First-principles data

rev-vdW-DF2 run on adsorbed Ir(CH2CHCH2)3 on Ir(111) with preadsorbed O at 7.4 atoms/nm², slab area 1.61 × 10⁻¹⁴ cm² per cell finished: total net Bader charge summed over the adsorbate atoms = 0.59 e, ΔΦ (after minus before adsorption) = -1.83 eV, highest harmonic wavenumber of the adsorbate = 3144 1/cm